At the r²SCAN+rVV10 level, the reaction P-O + CH3OH → P-OCH3 + H-O of one molecule with one P-O bond in borophosphosilicate glass with three B and two P to 14 Si (modelled as Si28B6P4O75) (at one 1.57 Å bond picked as typical, with the attacked P bonded to 4 O, and the leaving O to 1 P and 1 Si at an angle of 163° to the bond, before the molecule comes) (remark: the glass is a bond-switching model) shows a Bader charge on P at the site of attack of 3.77 e and a QTAIM charge of the leaving O atom of -1.61 e.